Compound, Symmetry, Case, Theory, Result
W2Mn3Si(0001) slab, "P63/mmc, hexagonal", slab: large, RPBE, RPBE ΔE_ads(*H) -0.99 eV; RPBE ΔE_ads(*N) -1.87 eV; RPBE adsorption energy of H relative to that of N 0.88 eV
CoPd7(114) slab, "I4/mmm, tetragonal", -, RPBE, RPBE ΔE_ads(*H) -0.40 eV; DFT-RPBE OH adsorption energy 0.46 eV; energy of adsorption of H minus that of OH using the Hammer–Hansen–Nørskov revised PBE (RPBE) functional -0.86 eV
CaMg3Cu, Cmmm, (010) surface, RPBE, RPBE ΔE_ads(*H) -0.42 eV; RPBE ΔE_ads(*S) -2.75 eV; RPBE adsorption energy of H relative to that of S 2.33 eV
Pd3Au5(112) slab, "P-4m2, tetragonal", -, RPBE, RPBE ΔE_ads(*H) -0.24 eV